Calculated properties

r²SCAN run on low-density amorphous structure of InGaZnO₄ at 5.53 grams per cubic centimetre, Zn atom (bonded to 5 O; 3.97 Å from the defect) at interstitial H (charge -1; as a hydroxyl; nearest metals Ga at 2.3 Å, Ga at 2.4 Å, Ga at 3.0 Å, Ga at 3.0 Å and Ga at 3.1 Å) (remark: such values missed their lab check; a learned potential made the glass; metals trap two of the electrons, and in HSE06 such forms are almost never as stable as charge +1; includes a lasting rearrangement of the glass; the sign means little, as η is near 1) finished: quadrupole coupling C_Q of ⁶⁷Zn = 11.3 MHz, field-gradient asymmetry η = 0.91